At the GGA-PBEsol level, Ca2ZrSnO6 [Pmm2] shows a density of 4.692 g/cm³, a mean distance to the nearest neighbour of 2.091 Å, a lattice constant a of 4.030 Å, a lattice constant b of 8.060 Å, a lattice constant c of 4.206 Å and a mean distance from the Zr site to its 5 nearest neighbours of 2.036 Å. According to GGA-PBEsol, zincblende SiGe has a density of 3.898 g/cm³, a mean distance to the nearest neighbour of 2.406 Å, a lattice constant a of 5.557 Å and a mean distance from the Si site to its 4 nearest neighbours of 2.406 Å. At the GGA-PBE level, CuPt [Pm-3m] shows a density of 15.55 g/cm³, a mean distance to the nearest neighbour of 2.618 Å, a lattice constant a of 3.023 Å and a shortest distance from Pt to another atom of 2.618 Å. Measurements on CuPt (rhombohedral mineral, R-3m) find a density of 15.63 g/cm³ (calculated from X-ray cell). According to GGA-PBEsol, KLaHf2O6 [I-42m] has a density of 7.841 g/cm³, a mean distance to the nearest neighbour of 2.173 Å, a lattice constant a of 5.676 Å, a lattice constant c of 8.296 Å and a mean distance from the Hf site to its 6 nearest neighbours of 2.071 Å. At the rVV10 level, PbAs2Se2Te2 [R-3m] shows a density of 6.402 g/cm³, a mean distance to the nearest neighbour of 2.918 Å, a lattice constant a of 4.151 Å, a lattice constant c of 40.16 Å and a mean distance from the Se site to its 6 nearest neighbours of 3.004 Å. At the GGA-PBE level, NbNaO2 [P-6m2] shows a density of 5.265 g/cm³, a mean distance to the nearest neighbour of 2.186 Å, a lattice constant a of 2.953 Å and a lattice constant c of 24.70 Å. According to rVV10, SiSBr2 [C2/m] has a density of 3.439 g/cm³, a mean distance to the nearest neighbour of 2.279 Å, a lattice constant a of 14.74 Å, a lattice constant b of 3.327 Å, a lattice constant c of 9.804 Å and a β of the conventional cell of 117.9 °. When SiSBr2 (phase not stated) is measured, the density is 2.945 g/cm³ (orthorhombic, X-ray density). At the GGA-PBEsol level, Ti2PbBaO6 [P4/mmm] shows a density of 7.208 g/cm³, a mean distance to the nearest neighbour of 2.132 Å, a lattice constant a of 3.955 Å, a lattice constant c of 7.897 Å and a mean distance from the Pb site to its 12 nearest neighbours of 2.781 Å. At the GGA-PBE level, beta-FeB (alternating spin-up and spin-down (010) planes) shows a density of 6.893 g/cm³ and a mean distance to the nearest neighbour of 1.968 Å. Experiment gives FeB (Pnma) a density of 6.71 g/cm³ (X-ray density). According to GGA-PBEsol, Au2ClBr [P3m1] has a density of 8.500 g/cm³, a lattice constant a of 3.784 Å, a lattice constant c of 8.025 Å and a mean distance from the Au site to its 4 nearest neighbours of 2.635 Å. At the GGA-PBEsol level, Al12MoCrTi2 [P4/mmm] shows a density of 3.935 g/cm³, a mean distance to the nearest neighbour of 2.677 Å, a lattice constant a of 3.786 Å, a lattice constant c of 16.70 Å and a mean distance from the Cr site to its 12 nearest neighbours of 2.728 Å. According to GGA-PBEsol, GaCo4Mn2Ge [R-3m] has a density of 9.025 g/cm³, a mean distance to the nearest neighbour of 2.428 Å, a lattice constant a of 3.989 Å, a lattice constant c of 19.54 Å and a mean distance from the Ge site to its 8 nearest neighbours of 2.431 Å. At the rev-vdW-DF2 level, MgGe2HfO5 [P3m1] shows a density of 5.204 g/cm³, a mean distance to the nearest neighbour of 2.027 Å, a lattice constant a of 3.215 Å, a lattice constant c of 15.26 Å and a mean distance from the Mg site to its 3 nearest neighbours of 1.862 Å. At the rev-vdW-DF2 level, PtSiCSn [R3m] shows a density of 9.535 g/cm³, a mean distance to the nearest neighbour of 2.103 Å, a lattice constant a of 3.117 Å, a lattice constant c of 21.98 Å and a mean distance from the Pt site to its 7 nearest neighbours of 2.861 Å. At the GGA-PBEsol level, CuO [P42/mmc] shows a density of 6.170 g/cm³, a mean distance to the nearest neighbour of 1.930 Å, a lattice constant a of 2.895 Å, a lattice constant c of 5.107 Å and a mean distance from the Cu site to its 4 nearest neighbours of 1.930 Å. Measurements on CuO (tenorite, C2/c) find a density of 6.4 g/cm³. According to GGA-PBE, NiO2 [Fd-3m] (biaxially strained by -2% in the (001) plane) has a density of 4.832 g/cm³, a mean distance to the nearest neighbour of 1.876 Å, a shortest distance from O to its first shell of neighbours of 1.876 Å, a longest distance from O to its first shell of neighbours of 1.891 Å and a strain normal to the (001) plane of 2.001 %. According to GGA-PBEsol, CdSnPbTe3 [I4mm] has a density of 7.436 g/cm³, a mean distance to the nearest neighbour of 3.027 Å, a lattice constant a of 4.436 Å, a lattice constant c of 18.64 Å and a mean distance from the Te site to its 6 nearest neighbours of 3.127 Å. According to r2SCAN meta-GGA, MoLiC2 [R-3m] has a density of 4.991 g/cm³, a mean distance to the nearest neighbour of 2.151 Å, a lattice constant a of 3.090 Å, a lattice constant c of 15.32 Å and a mean distance from the C site to its 6 nearest neighbours of 2.198 Å. At the GGA-PBE level, PbGe4SiN8 [C2/m] shows a density of 6.957 g/cm³, a mean distance to the nearest neighbour of 1.957 Å, a lattice constant a of 10.33 Å, a lattice constant b of 5.936 Å, a lattice constant c of 6.047 Å and a β of the conventional cell of 124.8 °. At the GGA-PBE level, cubic BAs (biaxially strained by +1% in the (001) plane) shows a density of 5.020 g/cm³, a mean distance to the nearest neighbour of 2.096 Å, a shortest distance from B to its first shell of neighbours of 2.096 Å, a longest distance from B to its first shell of neighbours of 2.096 Å and a strain normal to the (001) plane of -0.486 %. Measurements on unstrained BAs (zincblende, F-43m) find a density of 5.22 g/cm³ (300 K). At the GGA-PBEsol level, In2AlN3 [P3m1] shows a density of 5.997 g/cm³, a mean distance to the nearest neighbour of 2.026 Å, a lattice constant a of 3.393 Å, a lattice constant c of 16.59 Å and a mean distance from the In site to its 4 nearest neighbours of 2.125 Å. At the GGA-PBEsol level, Ni2CdSi [P63/mmc] shows a density of 7.854 g/cm³, a mean distance to the nearest neighbour of 2.406 Å, a lattice constant a of 3.865 Å, a lattice constant c of 8.429 Å and a mean distance from the Cd site to its 14 nearest neighbours of 2.857 Å. According to DFT-LDA, AgBiO2 [R-3m] has a density of 8.202 g/cm³, a mean distance to the nearest neighbour of 2.096 Å, a lattice constant a of 3.616 Å, a lattice constant c of 18.71 Å and a shortest distance from Bi to another atom of 2.365 Å. According to GGA-PBE, NbTiSr2O6 [P4/mmm] has a density of 5.333 g/cm³, a mean distance to the nearest neighbour of 2.149 Å, a lattice constant a of 4.004 Å, a lattice constant c of 8.002 Å and a mean distance from the Ti site to its 6 nearest neighbours of 2.000 Å.